First-principles data

compound; symmetry; system; functional; remark; result
reaction 4 RuAl(s) + RuH2(PF3)4(g) → 4 AlF3(s) + Ru2P(s) + 3 RuP(s) + H2(g); -; -; r2SCAN+rVV10//rev-vdW-DF2; this method missed its lab check, putting depositions too far uphill; "ΔE_el for the reaction -20.15 eV; free energy change of the reaction at 200 °C, 1 bar of each gas -19.19 eV; free energy change of the reaction at 300 °C, 1 bar of each gas -18.98 eV; free energy change of the reaction at 400 °C, 1 bar of each gas -18.78 eV"
β-silicon carbide; -; Ruᵢ center; DFT-r2SCAN; this charge state isn't settled; closest ruthenium–carbon distance, charge state -1 2.01 Å
amorphous Al2O3 with 7.2 F per nm²; -; "C atom (in C2H6Ga; bonded to 3 H and Ga; one of 2 alike) of reacted GaMe3 (split into C2H6Ga (on F) and CH3 (on Al)), coverage 0.90 per nm²"; HSE06 ΔSCF on r2SCAN+rVV10 geometries; "its lab check passed, but had no case like this; one small patch, and a learned potential made the glass; the surface is metastable, as it has a lower form; other products may be lower"; C 1s core-level binding energy (CLBE, from the surface's pre-adsorption vacuum level, aligned to one measured peak) 290.97 eV
amorphous SiO2 with 4.1 OH per nm²; -; "band of the Si-O stretch of OH bonded to Si (mixed with the motion of the slab's own bonds; bend of OH bonded to Si; the lower in wavenumber of 2 such; one mode per cell) at the reacting site after the step O-H* + SiH3(NiPr2) → O-SiH3* + HNiPr2, 1.5 nm² cell"; DFT-PBEsol; "not checked against measurements; one small patch, and a learned potential made the glass; the product may have lower forms; rough, from few k-points"; infrared band strength per cell, summed over the two in-plane axes 89 km/mol
cubic diamond (carbon); -; Cu_{C} center, charge 0, spin 3/2, about Td symmetry, nucleus: Cu with 4 C at 1.79 Å, part of the defect and with the most spin; DFT-HSE06; "transition-metal guests' couplings missed their lab check; the orbital term is left out, and may be large"; dipolar ⁶³Cu hyperfine coupling A_dip (A∥ = A_iso + 2A_dip) 0.00 MHz
HfO₂(1̄11) (monoclinic, clean surface); -; Cl atom (bonded to 2 Hf of the surface) of reacted Si2Cl6 (split into Cl4Si2 (on Hf and O) and 2 × Cl (on Hf)), surface coverage 0.76 nm⁻²; r2SCAN ΔSCF on r2SCAN+rVV10 geometries; "not checked against measurements; other products may be lower"; "Cl 2p3/2 binding energy shift relative to Cl bonded to Si in gas-phase Si₂Cl₆ -2.99 eV; initial-state term of ΔE_B(Cl 2p3/2) relative to Cl attached to Si in Si₂Cl₆ gas -1.54 eV; screening term in ΔE_B(Cl 2p3/2) relative to Si-bound Cl in Si₂Cl₆(g) -1.45 eV"
HfO₂/SiO₂/(001) Si heterostructure; -; "Si atom (bonded to 1 O at 1.66 Å and 3 Si at 2.33 to 2.43 Å; 5.1 Å from the defect's centre; 0.5 Å into the Si from the Si/SiO2 interface at the channel's upper face) at interstitial H (charge +1; 0.9 Å into the Si from the Si/SiO2 interface at the channel's upper face) in a stack"; PBEsol ΔSCF on HSE06 geometries; "atoms' shifts narrowly missed their lab check; one small model of the interface; a final state kept from drawing electrons into an empty level; the frozen core made Si's shifts 12% too large in test molecules"; "ΔE_B(Si 2p) referenced to the mean E_B inside the Si without the defect 1.23 eV; Si 2p ΔBE (initial-state part, ref. mean BE inside the Si without the defect) 0.99 eV; screening contribution to the Si 2p binding-energy shift with respect to the average inside the silicon without the defect 0.24 eV"
a-Si₃N₄ with 4.3 NH₂/nm² and 4.3 NH/nm²; -; "RuO4 adsorbed on a full inhibitor layer of 2,2,6,6-tetramethyl-3,5-heptanedione (enol) (bound by Hthd + NH2* → C11H19O2* + NH3; 1.7 per nm²), less one molecule per cell,, lateral cell area 1.16 nm², under 10 Pa of gas"; transition-state theory on optB88-vdW//r2SCAN+rVV10; "not checked against measurements; one patch of a glass that a learned potential made; the reference layer relaxed to a lower form; the slab has a lower form; with estimated vibrations"; log10 θ_eq of the intact molecule at 250 °C, neglecting reactions -3.6
amorphous oxide of In and Zn in the atomic ratio 1:2; -; "In atom (bonded to 6 O; 3.08 Å from the defect) at interstitial H (charge -1; as H on metal; nearest metals Zn at 1.6 Å, In at 2.3 Å, In at 2.5 Å, Zn at 2.8 Å and In at 3.1 Å)"; DFT-r2SCAN; "not checked against measurements; a learned potential made the glass; the structure isn't a minimum in HSE06; usually not the lowest form at this charge; includes a lasting rearrangement of the glass; without the cell's charged background, about 0.2 eV higher per unit of positive charge; with the core hole its sign may differ"; "initial-state In 1s binding energy relative to the average for indium in the defect-free film -0.28 eV; initial-state In 1s core-level binding energy shift relative to the same atom in the defect-free structure -0.28 eV"
amorphous InGaZnO₄ (a-InGaZnO₄); -; "In atom (bonded to 5 O; 3.93 Å from the defect) at an O vacancy (charge 0; the missing O was bonded to 1 In, 1 Ga and 2 Zn; nearest metals In at 1.7 Å, Ga at 1.7 Å, Zn at 2.4 Å, Zn at 2.8 Å and In at 3.6 Å)"; DFT-r2SCAN; "not checked against measurements; a learned potential made the glass; with the core hole its sign may differ"; "initial-state In 1s binding energy relative to the average for indium in the defect-free film -0.04 eV; initial-state In 1s core-level binding energy shift relative to the same atom in the defect-free structure -0.20 eV"
clean TiN(100) slab versus an a-Si₃N₄ slab with mixed termination (4.3 NH₂ + 4.3 NH per nm²); -; "initial uptake of bis(ethylcyclopentadienyl)ruthenium after the inhibitor hexamethyldisilazane (100 Pa; a layer with a one-molecule gap in each cell wherever it stays), gas-phase precursor at a pressure of 10 Pa"; transition-state theory on rev-vdW-DF2//r2SCAN+rVV10 (no better than guessing on published processes); "this method missed its lab check on sticking probabilities; first steps on ideal surfaces, not a film's selectivity; one patch of a glass that a learned potential made; the limits are for a further step that takes 1 s or no time; the slab has a lower form; this approach missed its lab check on selectivity; uptake on Si3N4 is rough; uptake on TiN(100) is rough"; "lower-bound log₁₀ uptake-rate ratio, TiN(100)/Si₃N₄, at 150 °C 14.8; lower-bound log₁₀ uptake-rate ratio, TiN(100)/Si₃N₄, at 250 °C 12.1; lower-bound log₁₀ uptake-rate ratio, TiN(100)/Si₃N₄, at 350 °C 10.2; upper limit of lg(R_TiN(100)/R_Si₃N₄) at T = 150 °C 18.7; upper limit of lg(R_TiN(100)/R_Si₃N₄) at T = 250 °C 15.2; upper limit of lg(R_TiN(100)/R_Si₃N₄) at T = 350 °C 12.9"
amorphous In-Ga-Zn-O (In:Ga:Zn = 1:2:1); -; "Ga atom (bonded to 4 O; 3.42 Å from the defect) at interstitial H (charge -1; as a hydroxyl; nearest metals Zn at 2.4 Å, Ga at 2.5 Å, Zn at 2.6 Å, Ga at 2.7 Å and Zn at 2.7 Å)"; DFT-r2SCAN; "such values missed their lab check; a learned potential made the glass; it may ionize in a larger cell; metals trap two of the electrons, and in HSE06 such forms are almost never as stable as charge +1"; "⁷¹Ga NMR quadrupolar coupling parameter C_Q 8.0 MHz; asymmetry parameter η of the electric field gradient tensor 0.24"
the reaction CH2N* → CH2* + N* on N-terminated ε-TaN(10-11); -; -; RPBE//rev-vdW-DF2; -; E_TS − E_IS, with the adsorbed reactant as initial state 1.46 eV
inward diffusive transport of H at the mixed Ni–Si termination of NiSi(111); -; axes b < a < c, 1.3 H atoms/nm², from its most stable site on the surface to that up to 2.15 Å deep, no tunneling; BEEF-vdW + harmonic transition-state theory on rescaled rev-vdW-DF2 geometries and vibrations; "not checked against measurements; a lower route may have been missed"; "common logarithm of the first-order rate constant (s⁻¹) at 200 °C -2.1; common logarithm of the first-order rate constant (s⁻¹) at 300 °C 0.6; common logarithm of the first-order rate constant (s⁻¹) at 400 °C 2.5"
an isolated pair of neutral Kr and Pb atoms; -; lowest electronic state found, relative to the separate atoms; scalar-relativistic LDA; "not checked against measurements; lacks spin-orbit coupling, which matters here"; "two-body interaction energy at 1.1 Å separation 173.6 eV; two-body interaction energy at 1.2 Å separation 115.9 eV; two-body interaction energy at 1.3 Å separation 78.67 eV; two-body interaction energy at 1.4 Å separation 53.98 eV; two-body interaction energy at 1.5 Å separation 37.25 eV; two-body interaction energy at 1.6 Å separation 25.75 eV"
gas-phase ligand exchange Rh(C2H4)2Cp + AlH3 → RhH(C2H4)2 + AlH2Cp; -; -; ωB97X-D3(BJ); -; "entropy of the singlet transition state for step 1 of 2 relative to the separated reactants at 298 K and 1 bar -166.7 J/(mol K); ΔZPVE (TS minus isolated reactants, singlet PES, step 1 of 2) 6.4 kJ/mol"
wurtzite-phase AlN (0001) layer between two grounded Ta-terminated TaC (111) contacts; -; single-domain film of 8 cation layers, sharp interfaces, rocksalt TaC electrodes strained to the film lattice; TASK on r2SCAN+rVV10 geometries; not checked against measurements; out-of-plane internal field E_int in the film (positive if parallel to the polarization) -5.4 MV/cm
molybdenum; Im3̄m; substitutional Mg on the Mo site at the 1/2⟨111⟩ edge dislocation, dislocation with b = 1/2⟨111⟩ lying along ⟨112⟩ in the (110) slip plane, defect–image distance 7.7 Å along the line; RPBE on PBEsol geometries; the same calculation in r2SCAN missed its lab check in other metals; defect–dislocation binding energy, positive for attraction 0.68 eV
Ge_Sn in free-standing puckered monolayer SnS; -; -; dielectric-dependent range-separated hybrid r2SCAN; "one charge is never the lowest in HSE06 (negative U); an unsure charge correction; such values missed their lab check"; "(+2/+1) defect level above the top of the valence band 0.52 eV; (+2/+1) defect level below the bottom of the conduction band 2.56 eV; (+2/+1) charge transition level relative to the vacuum level -5.15 eV"
gas-phase reaction Al(iPr)Cl2 → AlCl2 + iPr; -; -; PBE0-D3(BJ); not checked against measurements; "DH_298 (bond dissociation enthalpy) 288.3 kJ/mol; ΔrS(298 K, 1 bar) 179 J/(mol K)"
clean InP(110); -; reaction Te (adatom) + P (top layer) → Te (top layer) + P (adatom) (an adatom's exchange into the top layer), 1.47 nm² cell; rev-vdW-DF2//r2SCAN+rVV10; "not checked against measurements; a lower path may exist"; "E_a 1.46 eV; ΔE‡_rev 0.90 eV"
CoSi; P213; Ir on Si's site; r2SCAN + defect scattering theory; "not checked against measurements; only the initial slope, as a whole at.% may add far less; it's magnetic in only some functionals"; dilute-limit defect resistivity per at.% 925 μΩ cm per at.%
Ir(111)-(2×2) with 0.25 ML of O in fcc sites; -; "surface Ir atom (bonded to 9 Ir, and to Cl of the adsorbate; 1.2 Å below the adsorbate-free surface's top heavy atom; one of 3 alike) beside reacted Si2Cl6 (split into Cl2Si (on Ir and O), Cl3OSi (with O from the slab, on Ir) and Cl (on Ir)), surface coverage 0.98 nm⁻²"; RPBE ΔSCF on r2SCAN+rVV10 geometries; "its lab check passed, but had no case like this; other products may be lower"; "iridium 4f7/2 electron binding energy below the Fermi level after calibration against a single experimental peak 60.50 eV; Ir 4f7/2 chemical shift referenced to the substrate's own Ir 4f7/2 line -0.31 eV"
I⁻ production by DEA to gas-phase CH₂BrI with CH₂Br as the neutral fragment; -; -; PBE0-D3(BJ)//ωB97X-D3(BJ); not checked against measurements; thermochemical threshold at 0 K -0.85 eV